Ti4CrGa3 in I4/mmm, #139, vanadium-on-Ti substitution, substitution level 1/16 by WC -> density of states within about 0.4 eV of the Fermi level 0.760 states/eV per atom
Ba2Cu4Zn5 in C2/m, #12, (100) surface plane, d_slab = 5.1 Å by r2SCAN -> work function 2.1 eV
Ga2B3N5 in Cm, #8, neutral vacant N site (site 5 of 5), 30-atom host supercell by PBEsol (remark: doubtful) -> net spin moment of the cell 0.500 μB, largest spin moment on one atom 0.035 μB
Ba2SrIn2As4 in C2/m, #12, (010) surface plane, d_slab = 8.7 Å by HSE06 -> calculated band gap 0.2 eV
Ba2SeTe in Pmmn, (010) surface, 6.8 Å film by LDA (remark: doubtful: it includes the strain energy of another functional's geometry) -> surface energy 0.4 J/m²
TiSn3S3Se5 in Pm, #6, free-standing 2D crystal, 1L by r2SCAN+D3(BJ) (remark: doubtful) -> ionization energy 6.4 eV
VTc in Pm-3m, #221, Cd-on-Tc substitution, substitution level 1/16 by PET-OMat-S (machine-learned potential) -> substitution energy 2.2 eV
Mg2Cd4HgSe7 in R3m by PBEsol -> calculated widest gap near the Fermi level 0.286 eV, calculated gap between filled and empty levels 0.286 eV
TlTaF6 in Fm-3m, #225, (001) surface plane, d_slab = 9.4 Å by PBEsol -> ionization energy 8.5 eV
CaIr2Zn4 in I4/mmm, #139 by r2SCAN+SOC -> density of states within about 0.2 eV of the Fermi level 0.504 states/eV per atom
Na6FeS4 in P63mc by PBEsol -> density of states within about 0.4 eV of the Fermi level 0.300 states/eV per atom, spin polarisation near the Fermi level -99.71 %, largest spin moment on one atom 3.114 μB
CrPS3Te in C2/m, #12, free-standing 2D crystal, number of layers: 2 by LDA (remark: doubtful) -> hole mass (harmonic mean over directions) 2.226 m_e